[r2SCAN+rVV10] OsIBr3 in #9: volume = 29.5 Å³ per atom
[r2SCAN+rVV10] YBi3 in Pmm2: volume = 32.8 Å³ per atom
[r2SCAN+U+rVV10] MnIn2I8 in #12: volume = 41.0 Å³ per atom
[r2SCAN+rVV10] Fr4TlSbCl12 in #123: volume = 31.7 Å³ per atom
[r2SCAN+U] Na2V(CO3)(SO4) in P21/m: volume = 13.0 Å³ per atom
[r2SCAN+U] K3Co2O4 in #15: volume = 16.3 Å³ per atom
[r2SCAN+rVV10] K3MgCl5 in #140: volume = 27.2 Å³ per atom
[r²SCAN] Mg3IO6 in #148: volume = 11.7 Å³ per atom